Computed values

With HSE06+SOC, we obtain for Bi substituting for In in wurtzite InAs (P63mc) (1 in 18) (remark: doubtful) a net spin magnetic moment per cell of 0.000 μ_B. Calculations on a substitutional Mo dopant in Cu (1 in 27) with PBEsol (remark: doubtful) yield a net spin magnetic moment per cell of 1.049 μ_B. Calculations on a neutral F vacancy in trigonal CrAlF6 (P-31c) (48-atom cell) with r2SCAN yield a net spin magnetic moment per cell of 19 μ_B and a maximum local spin moment of 3.194 μ_B. Calculations on a Br-for-O substitution (3-fold site) in orthorhombic HfO2 (Pca21) (1 in 16) with r2SCAN+D3(BJ)-ATM yield a net spin magnetic moment per cell of 1 μ_B and a maximum local spin moment of 0.190 μ_B. Calculations on neutral Al on the P site (site 3 of 8) in trigonal GaAl7P8 (P3m1) (48-atom cell) with PBEsol (remark: doubtful) yield a net spin magnetic moment per cell of 0.130 μ_B and a maximum local spin moment of 0.021 μ_B. With HSE06, we obtain for a Ge-for-Al substitution (next to 4 As) in rhombohedral Ga2Al4As5Sb (R3) (1 in 16) (remark: doubtful) a net spin magnetic moment per cell of 0.500 μ_B and a maximum local spin moment of 0.063 μ_B. With r2SCAN+D3(BJ)-ATM, we obtain for a Zr-for-vanadium substitution in InVO4-V (1 in 4) a net spin magnetic moment per cell of 1 μ_B and a maximum local spin moment of 0.419 μ_B. With PBEsol, we obtain for an As-for-S substitution (site 1 of 5) in monoclinic Cd5ZnS5Se (Cm) (10% As) (remark: doubtful) a net spin magnetic moment per cell of 0.222 μ_B and a maximum local spin moment of 0.062 μ_B. Calculations on a neutral Cd vacancy in orthorhombic Ba2CdTe3 (Pnma) (48-atom cell) with r2SCAN yield a net spin magnetic moment per cell of 2 μ_B. Calculations on a neutral Cd vacancy (site 1 of 3) in rhombohedral Cd3InAlO6 (R3m) (33-atom cell) with r2SCAN+rVV10 yield a net spin magnetic moment per cell of 2 μ_B and a maximum local spin moment of 0.466 μ_B. With r2SCAN, we obtain for P substituting for O (4-fold site) in Ca2ZnO3 (Cmc21) (1 in 24) a net spin magnetic moment per cell of 1 μ_B and a maximum local spin moment of 0.279 μ_B. With PBEsol, we obtain for a Mn-for-Cd substitution (site 4 of 7) in monoclinic Cd7SSe2Te4 (Cm) (1 in 14) a net spin magnetic moment per cell of 5 μ_B and a maximum local spin moment of 4.206 μ_B. With TASK, we obtain for Be substituting for In in InGaZnO4 (R3m) (1 in 4) (remark: doubtful) a net spin magnetic moment per cell of 0.888 μ_B and a maximum local spin moment of 0.125 μ_B. Calculations on Cl substituting for O (site 4 of 5) in NaNb3O8 (Pmmn) (1 in 32) with LDA (remark: doubtful) yield a net spin magnetic moment per cell of 0.321 μ_B and a maximum local spin moment of 0.071 μ_B. Calculations on a Sn-for-Co substitution in hexagonal Li2Co3NbO8 (P63mc) (1 in 6) with PBEsol yield a net spin magnetic moment per cell of 1 μ_B and a maximum local spin moment of 0.328 μ_B. With r2SCAN, we obtain for a Hf-for-Zr substitution in tetragonal ZrMoO4 (I41/amd) (1 in 4) a net spin magnetic moment per cell of 8 μ_B and a maximum local spin moment of 1.445 μ_B.